{"formula": "gaseous GeCl3(hfac)", "case": "name: trichloro(hexafluoroacetylacetonato)germane", "xc": "ωB97X-D3(BJ)", "smallest chlorine–germanium–oxygen angle [degrees]": 75, "maximum Cl-Ge-O angle [degrees]": 172, "∠O–Ge–O [degrees]": 69}